Simulation summary

Task: estimate the r2SCAN+U result for CsMnPO3F3 in C2221.
Answer: ΔE to next VB (same spin) 0.52 eV

Task: estimate the r2SCAN+U result for BaV2O5 (barium vanadium oxide) in Pmmn.
Answer: ΔE to next VB (same spin) 0.00 eV

Task: estimate the r2SCAN+U result for Er5Mo2O12 in C2.
Answer: ΔE to next VB (same spin) 0.82 eV

Task: estimate the r2SCAN+U+rVV10 result for Tl2Fe2Cl7 in Cm.
Answer: ΔE to next VB (same spin) 0.48 eV and separation of the valence-band edges of the two spin channels 0.36 eV

Task: estimate the r2SCAN+rVV10 result for Fr2NiVS4 (francium nickel vanadium sulfide) in Fddd.
Answer: ΔE to next VB (same spin) 0.00 eV

Task: estimate the r2SCAN+rVV10 result for NaCmCl4 in P-1.
Answer: ΔE to next VB (same spin) 0.04 eV

Q: What does r2SCAN give for NpTaO5 (neptunium tantalum oxide) in C2/c?
A: The ΔE to next VB (same spin) is 0.03 eV.

Q: What does r2SCAN give for hexagonal GdH3 in P-3c1?
A: The ΔE to next VB (same spin) is 1.18 eV.

Q: What does r2SCAN+rVV10 give for Tl2PaI2Br4 in C2/m?
A: The ΔE to next VB (same spin) is 1.85 eV and the separation of the valence-band edges of the two spin channels is 1.85 eV.

Task: estimate the r2SCAN result for AgHfGeO5 in C2/c.
Answer: ΔE to next VB (same spin) 0.00 eV

Q: What does r2SCAN give for CaAuF6 (calcium gold fluoride) in P-1?
A: The ΔE to next VB (same spin) is 1.00 eV.

Q: What does r2SCAN+U give for AcFePuO6 (actinium iron plutonium oxide) in P312?
A: The ΔE to next VB (same spin) is 0.68 eV.

Q: What does r2SCAN+U+rVV10 give for CsFe2SnBr8 (cesium iron tin bromide) in P1?
A: The ΔE to next VB (same spin) is 0.16 eV.

Q: What does r2SCAN give for MnLi4Si2S7 in Cc?
A: The ΔE to next VB (same spin) is 0.00 eV.

Task: estimate the r2SCAN+U result for BaY2NiO5 in Immm.
Answer: ΔE to next VB (same spin) 0.35 eV

Task: estimate the r2SCAN result for Cu3DyPb2Sr2O8 in P4/mmm.
Answer: ΔE to next VB (same spin) 0.00 eV